Calculated properties

## Cl diffusion along the coincidence interface of Cu(111) with Si-terminated 3C-SiC(111), matched at 13:9 surface cells, rotated by 13.9°, SiC strained by -1.4% and -1.4%
RPBE results
remark: the same calculation in r2SCAN missed its lab check; an idealized interface
migration barrier of the pair of substitutional Cl and a vacancy on Cu sites (along [-101]): 2.25 eV
migration barrier of the pair of substitutional Cl and a vacancy on Cu sites (along [1-21]): 2.25 eV
migration barrier of the Cl interstitial or interstitialcy (along [-101]): 1.10 eV
migration barrier of the Cl interstitial or interstitialcy (along [1-21]): 1.10 eV

## monoclinic ZrO2 [No. 14], Tc on the Zr site, charge 0, spin 3/2, about C1 symmetry, nucleus: Zr with 7 O at 2.06 to 2.29 Å, 3.36 Å from the atom with the most spin
r2SCAN on HSE06 geometries results
remark: hardly checked against measurements for such a metal; the isotropic part lacks core polarization; in a test radical the isotropic part was over 25% off the all-electron value
axial ⁹¹Zr hyperfine coupling b (A∥ = a + 2b): -0.47 MHz

## C–O bond scission of adsorbed CO to C* and O* on Rh(100)
rev-vdW-DF2 results
remark: not checked against measurements
reaction energy (each species adsorbed separately): 0.24 eV

## FeCl2(10-14) facet, top Fe atom (originally bonded to 5 Cl) carrying 2 CH3 (the surface has 2 Cl fewer), 1.50 nm² cell
r2SCAN+rVV10 results
remark: another spin state is close in energy; includes a rearrangement of the surface
Bader charge of the Fe atom: 1.14 e
total Bader charge of the ligands: -0.43 e
outward displacement of the Fe atom: 0.10 Å
length of the Fe atom's shortest bond to the surface: 2.43 Å
number of the Fe atom's remaining bonds to the surface: 3

## monoclinic Ga2O3, K on the Ga site, on the Ga site with 4 O neighbours at a mean 1.84 Å, net spin 4 μB at charge +2 and 3 μB at charge +1, in a metastable form at charge +1
DD-r2SCAN results
remark: the same atoms are lower as another defect; the spin is unsure
transition level above valence band (+2/+1): 1.08 eV
transition level below conduction band (+2/+1): 4.46 eV

## splitting of chemisorbed CH2CCHCCH into adsorbed CH2CCHCC and a hydrogen adatom on Al-terminated NiAl(100)
harmonic transition-state theory on optB88-vdW//rev-vdW-DF2 results
remark: the same calculation in rev-vdW-DF2 missed its lab check on barriers
log10 of the forward rate constant in s⁻¹ (200 °C): 0.7
log10 of the forward rate constant in s⁻¹ (300 °C): 3.0
log10 of the forward rate constant in s⁻¹ (400 °C): 4.5
log10 of the backward rate constant in s⁻¹ (300 °C, per site at unit coverages): 5.3
log10 of the reaction probability per collision from the gas (300 °C): 0.0

## the gas-phase protolysis TaH3Cp2 + CH3CH2OH → TaH2(CH3CH2O)Cp2 + H2
PBE0-D3(BJ)//ωB97X-D3(BJ) results
remark: the same calculation in ωB97M-V missed its lab check on activation energies
activation enthalpy at 298 K (from separated reactants, singlet path): 124.4 kJ/mol

## amorphous indium-zinc oxide (1:1 In:Zn), In atom (bonded to 6 O and 1 H; to 6 O without the defect; 2.07 Å from the defect) at an O vacancy holding two H (charge 0; as two H on metals; the missing O was bonded to 2 In and 2 Zn; nearest metals Zn at 2.0 Å, In at 2.1 Å, Zn at 2.5 Å, In at 2.7 Å and In at 3.4 Å)
r²SCAN results
remark: such values missed their lab check, which had only other elements; a learned potential made the glass; the structure isn't a minimum in HSE06
quadrupole coupling C_Q of ¹¹⁵In: -229 MHz
field-gradient asymmetry η: 0.88

## clean AlN(0001)-(2×2) with Al adatoms, reaction N2H4(g) → NH2* + NH2* (dissociative adsorption; NH2 goes to the Al adatom and NH2 to the Al rest atom) at an adatom and the nearest rest atom (bare Al and bare Al), 1.00 nm² cell
r2SCAN+rVV10 results
remark: not checked against measurements
reaction energy (from the separated reactants to the product): -5.04 eV

## Si vacancy (V_Si) near the SiO2/4H-SiC(1-100) interface, 5.6 Å into the 4H-SiC from interface 2, at a site bonded to 4 C
HISS results
remark: one site in one model; the same calculation in HSE06 missed its lab check
effective correlation energy U (charge -2): 0.36 eV
effective correlation energy U (charge -3): 0.55 eV

## InAl3P4 [No. 215], Cd on the Al site, an ordered alloy, with the pure elements as reservoirs
HSE results
remark: not checked against measurements
formation energy with Fermi level in mid gap: 1.56 eV
most stable charge with Fermi level in mid gap: -1 e
formation energy with Fermi level at valence band top (charge +1): 2.33 eV
formation energy with Fermi level at valence band top (charge 0): 2.45 eV
formation energy with Fermi level at valence band top (charge -1): 2.76 eV

## *MoO2F2 → *MoOF2 + *O on NH*-precovered Mo(110), 10.7 NH* nm⁻², 1.12 nm² cell
harmonic transition-state theory on RPBE//rev-vdW-DF2 results
remark: the barrier may be too high, as the path starts above the reactants' lowest state; the saddle has no imaginary mode on a rigid slab; the layer rearranges into a higher form than its reference, and a lower one may exist; the saddle is mainly another motion than the bond's breaking; may be too fast, as any rise to the separated fragments isn't counted
log10 of the reaction probability per collision from the gas (300 °C, if the layer doesn't block it): -5.1